According to HSE06, the Ta-Lu pair (Ta_Hf–Lu_Hf) in monoclinic HfO2 (space group #14) (charge +1, spin 1/2, about C1 symmetry, nucleus: Hf with 7 O at 2.03 to 2.29 Å, 2.14 Å from the atom with the most spin) (remark: the isotropic part lacks core polarization) has an isotropic ¹⁷⁷Hf hyperfine coupling a of -18.2 MHz and an axial ¹⁷⁷Hf hyperfine coupling b (A∥ = a + 2b) of -0.81 MHz.
At the r2SCAN with half a core hole level, an O atom (neighbours Ga at 1.83 Å (which has 4 O), Zn at 2.12 Å (5 O), In at 2.19 Å (5 O), Zn at 2.21 Å (5 O)) in amorphous oxide with a metal composition of In:Ga:Zn = 3:2:1 (melt-quench model no. 8, without defects, 1 eV smearing, energy calibration from the experimental ZnO peak position) (remark: such values missed their lab check; a learned potential made the glass) shows an onset of the O K-edge absorption (where the cross-section reaches 0.25 Mb) of 532.32 eV, a centroid of the O K-edge absorption (over 528 to 548 eV) of 538.75 eV, a peak energy of the O K-edge absorption (1st of 2 peaks) of 534.6 eV and a peak energy of the O K-edge absorption (2nd of 2 peaks) of 542.5 eV.
According to ωB97M-V//ωB97X-D3(BJ), the WF6⁺ + THF + 2 e⁻ channel of gas-phase electron-impact ionization of WF6(thf) (thf: tetrahydrofuran) (remark: not checked against measurements) has a thermochemical threshold energy at 0 K of 14.07 eV.
According to HSE06, the N-Ga pair (N_O–Ga_Zr) in monoclinic ZrO2 (charge +1, spin 1/2, on the O site with 3 Zr at a mean 2.09 Å, about C1 symmetry, nucleus: Ga with 4 O at 1.85 to 2.17 Å and 1 N at 1.93 Å, part of the defect, 1.93 Å from the atom with the most spin) (remark: this charge is never the stable one) has a quadrupole coupling eQVzz/h of ⁶⁹Ga of -25.3 MHz, a field-gradient asymmetry η of 0.75, a net spin on the atom (in its Voronoi cell) of -0.004 electrons, a net s spin on the atom (in its PAW sphere) of -0.006 electrons, a net p spin on the atom (in its PAW sphere) of -0.007 electrons and a net d spin on the atom (in its PAW sphere) of 0.004 electrons.
According to LAK on r2SCAN geometries, a Ga atom (bonded to 4 O; 3.84 Å from the defect) at an O vacancy holding one H (charge +1; as H on metal; the missing O was bonded to 1 Ga and 3 Zn; nearest metals Zn at 2.0 Å, Zn at 2.0 Å, Ga at 2.1 Å, Zn at 2.1 Å and Ga at 3.2 Å) in non-crystalline Ga-Zn oxide of metal composition Ga:Zn = 1:1 (remark: such values missed their lab check; a learned potential made the glass) has a quadrupole coupling C_Q of ⁷¹Ga of -13.6 MHz.
At the r2SCAN+rVV10 on r2SCAN geometries level, Ni interstitial in a-La2Si2O7 (net charge 0, mean of the cells) (remark: not checked against measurements; a learned potential made the glass) shows a barrier to migrate 10 Å from its lowest site of 1.84 eV.
At the harmonic transition-state theory on r2SCAN+rVV10//rev-vdW-DF2 level, the reaction Al(CH3)2Cl* → Al(CH3)Cl* + CH3* on Al-terminated Al3Ti(110) precovered with 8.6 Br per nm² (1.4 nm² cell) (remark: the same calculation in rev-vdW-DF2 missed its lab check on clean surfaces' barriers; the layer has a lower arrangement that the search missed; counts from the reactant's rearranged layer; the top may be too high, as its layer is in a higher form than the reactant's; may include a further rebuilding of the surface; a lower path, on which other bonds change too, may exist; only an estimate, as no saddle converged; may be too fast, as any rise to the separated fragments isn't counted) shows a log10 of the reaction probability per collision from the gas (300 °C, if the layer doesn't block it) of -40.5.
According to HSE06-D3(BJ)//r2SCAN+rVV10, the etch reaction SnF4(s) + 2 H(Me2amd)(g) → SnF2(Me2amd)2(g) + 2 HF(g) (Me2amd = N,N'-dimethylacetamidinate) of bulk SnF4 crystal (space group I4/mmm) (remark: only r2SCAN+rVV10 has a lab check's verdict) has an overall reaction energy per atom removed of 0.91 eV.